Compound; Space group; System; Functional; Result
ordered Hf0.5Zr0.5O2; Cmmm; Sc_Hf center; DD-RSH-CAM; displacement of the Sc atom from the lattice site (charge +1) 0.24 Å
B-Nb2O5; C2/c; Sc on Nb's site; DFT-HSE06; displacement of the Sc atom from the lattice site (charge 0) 0.13 Å